DFT results

[r²SCAN+rVV10] unsupported (011̄1)-oriented slab of 6 cation layers from the P-3m1 hexagonal polymorph of La₂O₃, indexed with a = 3.9 Å, b = 3.9 Å, c = 6.1 Å, (2×1) slab, each surface with 8 adsorbed H₂O per 55 Å² (remark: not checked against measurements): surface stress along the 7.86 Å cell edge (tensile positive) = -1.14 N/m, surface stress component perpendicular to the 7.86 Å axis (positive in tension) = -1.26 N/m, absolute value of the shear surface stress τ_xy with x parallel to the 7.86 Å lattice vector = 0.02 N/m